Simulation summary

| Formula | Space group | Case | Method | Remark | Result |
|---|---|---|---|---|---|
| Tm$_4$MgRu$_3$ | Im$\bar{3}$m | - | r2SCAN | 4f moments left out | magnetic moment per atom 0.00 μ_B/atom |
| Ag$_2$ZnSnTe$_2$S$_2$ | Fmm2 | - | r2SCAN+rVV10 | - | shear elastic modulus 15 GPa; E 40 GPa |
| Sr$_2$TaN$_3$ | C2/c | - | G0W0 from r2SCAN (with r2SCAN's spin-orbit coupling added) | - | computed lowest direct energy gap at the G0W0 level including spin–orbit interaction 3.83 eV; lowest direct bandgap relative to the fundamental bandgap (one-shot GW with spin-orbit interaction) 0.04 eV |
| CuAlTeSe | Cc | (010) surface plane | HSE06, as a correction to r2SCAN+rVV10 | - | HSE06 ionization potential of the most stable surface 5.72 eV; EA (HSE06) 3.31 eV |
| BaBi3Fe3TiO12 | R3 | - | r2SCAN | - | enthalpy of formation -1.94 eV per atom |
| α-ZnMoO$_4$ | - | Zn$_{\mathrm{i}}$ | the study of a defect (r2SCAN, against HSE06's band edges) | - | defect formation energy at mid-gap under the most favorable growth conditions 0.36 eV; formation energy of the interstitial with the Fermi level at midgap, referenced to the pure element -0.77 eV |
| Ba4In2Te2Se5 | P4/mbm | - | r2SCAN | - | enthalpy of formation -1.72 eV per atom |
| Hf$_6$N$_5$ | C2/m | isolated Pt impurity | r2SCAN | - | ΔH$_{sol}$(Pt) 1.63 eV; solution energy of Pt referenced to its chemical potential at saturation 3.88 eV; ΔV$_{rel}$(Pt) 5.2 Å³ |
| Zr$_3$TaC$_2$N$_2$ | R$\bar{3}$m | (01$\bar{1}$8) surface plane, slab: large | learned potential, on a structure that it relaxed and DFT didn't | - | E$_{ads}$(O) from an ML potential on its own relaxed geometry without DFT relaxation -0.57 eV |
| Tl$_2$Mg(CO$_3$)$_2$ | R$\bar{3}$m | - | r2SCAN+rVV10 | - | bulk modulus 48 GPa |
| ThFeAl$_4$ | Cmcm | - | r2SCAN | - | magnetic moment per atom 0.00 μ_B/atom |
| AgSc3N (10-1) surface | C2/c, No. 15 | - | r2SCAN | - | workfunction 2.82 eV |
| Ba(NO$_3$)Cl | Pnma | - | HSE06 | - | computed smallest direct band-gap energy E$_g$,dir 4.82 eV |
| Li$_{24}$Nb$_7$WO$_{28}$ | P1 | - | r2SCAN | - | largest atomic magnetic moment 0.23 μ_B; magnetization 0.00 T; FM stabilisation energy against the most favourable competing order -1 meV per magnetic atom |
| petedunnite (CaZnSi2O6) | C2/c | - | HSE06 with spin-orbit coupling where it matters, over all directions | - | average electron effective mass 0.42 m_0 |
| double perovskite Ba$_2$HoSbO$_6$ | - | - | HSE06 | 4f levels left out | computed energy band gap 5.61 eV |